DFT results

At the ωB97X-D3(BJ) level, the product complex of the gas-phase ligand exchange Rh(Me-amd)(CO)2 + SiH2Cl2 → RhCl(CO)2 + SiH2ClN(C(CH3)(NCH3))(CH3) (singlet; Me-amd: N,N'-dimethylacetamidinate) shows a length of the Rh–N bond that is cleaved in the reaction of 2.10 Å, a Mayer bond order of the reaction's scissile Rh–N bond of 0.37, a length of the Si–Cl bond that is cleaved in the reaction of 3.90 Å, a Mayer bond order of the reaction's scissile Si–Cl bond of 0.00, a Rh–Cl distance (bond formed in the reaction) of 2.34 Å and a Mayer bond order for the rhodium–chlorine bond established in the course of the reaction of 0.78.